| compound | space group | method | result |
|---|---|---|---|
| NbMoNi6 | Pmm2 | r2SCAN | interband ε2 at 0.5 eV 44; interband ε2 at 0.75 eV 39; interband ε2 at 1 eV 41; interband ε2 at 1.25 eV 43; interband ε2 at 1.5 eV 42; interband ε2 at 2 eV 39 |
| Ag3Sn | I4/mmm | r2SCAN | interband ε2 at 3 eV 8.6; interband ε2 at 5 eV 4.1 |
| SrLaPt₁₀ | Pmmm | r2SCAN | interband ε2 at 3 eV 13; interband ε2 at 5 eV 6.2 |
| Pd2PtSb4 | C2/m | r2SCAN | interband ε2 at 3 eV 12; interband ε2 at 5 eV 6.1 |
| La₂IrPt | Amm2 | r2SCAN | interband ε2 at 3 eV 16; interband ε2 at 5 eV 8.8 |
| CaGeSi | R3̄m | r2SCAN | interband ε2 at 3 eV 21; interband ε2 at 5 eV 9.0 |
| Ca₂YTe₃ | Immm | r2SCAN+rVV10 | interband ε2 at 3 eV 2.8; interband ε2 at 5 eV 8.3 |
| Sr₄Pt₃Si | Pmm2 | r2SCAN | interband ε2 at 3 eV 7.7; interband ε2 at 5 eV 4.6 |